Q: What does PBEsol+DMFT give for FeRuPt4Ni4 [P4mm]?
A: The largest screened d-shell local moment in the paramagnetic phase is 2.533 μ_B and the largest equal-time local magnetic moment of any d shell is 2.756 μ_B.

Q: What does PBEsol+DMFT give for MnNi7 [Im-3m] (on the lattice of MnFe7)?
A: The largest screened d-shell local moment in the paramagnetic phase is 3.573 μ_B and the largest equal-time local magnetic moment of any d shell is 3.718 μ_B.

Q: What does PBEsol+DMFT give for Sr2Mn4Si3Ge [Amm2] (external pressure of 6 GPa)?
A: The largest screened d-shell local moment in the paramagnetic phase is 1.902 μ_B and the largest equal-time local magnetic moment of any d shell is 2.591 μ_B.

Task: estimate the PBEsol+DMFT result for Co3AgAl4 [P3m1] (in the Co3CuAl4 lattice).
Answer: largest screened d-shell local moment in the paramagnetic phase 0.590 μ_B, largest equal-time local magnetic moment of any d shell 1.524 μ_B and quasiparticle mass enhancement 1.806

Task: estimate the PBEsol+DMFT result for Ag3Mn3VS8 [R-3m].
Answer: largest screened d-shell local moment in the paramagnetic phase 3.505 μ_B and largest equal-time local magnetic moment of any d shell 3.698 μ_B

Q: What does PBEsol+DMFT give for Ru7Ir [I4/mmm] (in the Fe7Ir lattice)?
A: The largest screened d-shell local moment in the paramagnetic phase is 0.199 μ_B, the largest equal-time local magnetic moment of any d shell is 1.562 μ_B and the quasiparticle mass enhancement is 1.244.

Task: estimate the PBEsol+DMFT result for FeCo3 [P-6m2].
Answer: largest screened d-shell local moment in the paramagnetic phase 1.272 μ_B, largest equal-time local magnetic moment of any d shell 2.179 μ_B and quasiparticle mass enhancement 2.128

Task: estimate the PBEsol+DMFT result for 1T-VSe2.
Answer: largest screened d-shell local moment in the paramagnetic phase 0.659 μ_B, largest equal-time local magnetic moment of any d shell 1.946 μ_B and quasiparticle mass enhancement 1.644

Q: What does PBEsol+DMFT give for Ni11Si5 [Pm-3m]?
A: The largest screened d-shell local moment in the paramagnetic phase is 0.084 μ_B, the largest equal-time local magnetic moment of any d shell is 0.993 μ_B and the quasiparticle mass enhancement is 1.332.

Task: estimate the PBEsol+DMFT result for TaMnGe [P-62m].
Answer: largest screened d-shell local moment in the paramagnetic phase 1.085 μ_B, largest equal-time local magnetic moment of any d shell 2.227 μ_B and quasiparticle mass enhancement 2.392

Task: estimate the PBEsol+DMFT result for MnIr2In4 [R-3m] (remark: not the ground state).
Answer: largest screened d-shell local moment in the paramagnetic phase 3.443 μ_B and largest equal-time local magnetic moment of any d shell 3.599 μ_B

Q: What does PBEsol+DMFT give for CdFeIr2 [Fm-3m]?
A: The largest screened d-shell local moment in the paramagnetic phase is 2.885 μ_B and the largest equal-time local magnetic moment of any d shell is 3.036 μ_B.

Task: estimate the PBEsol+DMFT result for PbCrF4 [C2/m].
Answer: largest screened d-shell local moment in the paramagnetic phase 3.927 μ_B and largest equal-time local magnetic moment of any d shell 3.956 μ_B

Q: What does PBEsol+DMFT give for Y2NiPdAs2 [Pmc21]?
A: The largest screened d-shell local moment in the paramagnetic phase is 0.019 μ_B, the largest equal-time local magnetic moment of any d shell is 0.963 μ_B and the quasiparticle mass enhancement is 1.053.

Task: estimate the PBEsol+DMFT result for MnFeS2 [P-4m2] (-1% biaxial strain in the (001) plane) (remark: not the ground state).
Answer: largest screened d-shell local moment in the paramagnetic phase 1.813 μ_B, largest equal-time local magnetic moment of any d shell 2.629 μ_B and quasiparticle mass enhancement 3.242

Q: What does PBEsol+DMFT give for Co2Pt7 [P-31m] (on the lattice of Rh2Pt7)?
A: The largest screened d-shell local moment in the paramagnetic phase is 1.698 μ_B and the largest equal-time local magnetic moment of any d shell is 1.940 μ_B.